We ran DFT-r2SCAN on Y$_2$IrIn(110) (P4/mmm) (d$_{slab}$ = 9.7 Å) and found that its electron work function is 3.45 eV.

When a neutral H interstitial in Zr3TiN4 (I4/mmm) (32-atom cell, from the pure elements) is calculated with DFT-PBEsol, the defect formation enthalpy ΔH$_f$ is 1.52 eV.